DFT results

| formula | space group | system | method | result |
|---|---|---|---|---|
| V4Co5Sb5 | I-4 | - | PET-OMat-S (machine-learned potential) | mean atomic volume 17 Å³/atom |
| Hf5Zr3N8 | P2/m | -2.25% biaxial strain in the (001) plane, other dimensions held | MACE-MPA-0 (machine-learned potential) | strain-induced change in total energy 24.48 meV per atom; half-trace of the in-plane stress tensor (compression negative) -15.69 GPa |